Simulation summary

With r²SCAN, we obtain for MgHgS2 (space group P3m1, No. 156) a softest optical mode frequency at q = 0 (negative if unstable) of 21.47 1/cm.
With GGA-PBEsol, we obtain for NaIrSe2 (space group P-3m1) (remark: doubtful) a static dielectric constant of 15.
Calculations on SiC2N4 (space group Pn-3m) (at 3 GPa) with PET-OMAD-S (machine-learned potential) yield a mean atomic volume of 21 Å3/atom.
With HSE, we obtain for CaMnSn (space group P4/nmm, No. 129) (remark: not the ground state) a D(E) averaged from about 0.2 eV below to about 0.2 eV above EF of 0.242 states/eV per atom, a spin polarization near EF of -38.84 % and a maximum atom-resolved spin moment of 4.583 μ_B.
Calculations on Pb2SnSTe2 (space group P3m1, No. 156) (biaxially strained by -0.8% in the (0001) plane) with HSE yield a mean atomic volume of 31 Å3/atom.
Calculations on AgIn4AlSe8 (space group P-42m, No. 111) with PBEsol+U yield a computed band gap of 0.4 eV.
Calculations on elpasolite Cs2KCuF6 ((111) biaxial strain, ε∥ = -2.4%, ε⊥ = 0) with HSE yield a mean nearest-neighbour (NN) spacing of 2.205 Å, a shortest Cs nearest-neighbour distance of 3.133 Å and a largest Cs–ligand distance in the first coordination shell of 3.206 Å.
Calculations on MgGaAlSe2STe (space group P1) with GGA-PBEsol yield a bulk modulus B0 of 36 GPa.